Computed values

Ti2GeC MAX phase (P63/mmc) by PBEsol, Reuss's bound at 300 K -> BR (300 K, PBEsol) 161 GPa; vs observed: bulk modulus = 211 GPa (MAX phase)
PbTb2C (P6_3/mmc, No. 194) by PBEsol, Reuss's bound at 300 K -> BR (300 K, PBEsol) 75.5 GPa
GaLuLa6 (Fm-3m, No. 225) by PBEsol, Reuss's bound at 300 K -> BR (300 K, PBEsol) 35.3 GPa
NiP3 (Im-3) by PBEsol, Reuss's bound at 300 K -> BR (300 K, PBEsol) 130.2 GPa
Th2OsGe2 (C2/m) by PBEsol, Reuss's bound at 300 K -> BR (300 K, PBEsol) 100 GPa
Al2IrZr3Hf3 (P-62m, No. 189) by PBEsol, Reuss's bound at 300 K -> BR (300 K, PBEsol) 117 GPa
MgThHo2As4 (P4/mmm, No. 123) by PBEsol, Reuss's bound at 300 K -> BR (300 K, PBEsol) 80 GPa
InNi3As (P-6m2, No. 187) by PBEsol, Reuss's bound at 300 K -> BR (300 K, PBEsol) 141.9 GPa
Tb4Sb3 (I-43d, No. 220) by PBEsol, Reuss's bound at 300 K -> BR (300 K, PBEsol) 70.1 GPa
Bi2NdNa3 (P-3m1, No. 164) by PBEsol, Reuss's bound at 300 K -> BR (300 K, PBEsol) 29 GPa
C15 Ni2La by PBEsol, Reuss's bound at 300 K -> BR (300 K, PBEsol) 111 GPa
Ga4Nb5 (P6_3/mcm, No. 193) by PBEsol, Reuss's bound at 300 K -> BR (300 K, PBEsol) 168.7 GPa
PaY2NH4 (R3m, No. 160) by PBEsol, Reuss's bound at 300 K -> BR (300 K, PBEsol) 110 GPa
ordered Zr0.5Ti0.5N (R-3m, No. 166) by PBEsol, Reuss's bound at 300 K -> BR (300 K, PBEsol) 265 GPa
ε-zirconium dihydride by PBEsol, Reuss's bound at 300 K -> BR (300 K, PBEsol) 126 GPa; vs observed: bulk modulus = 125 GPa
MoZrP (P-62m, No. 189) by PBEsol, Reuss's bound at 300 K -> BR (300 K, PBEsol) 207.6 GPa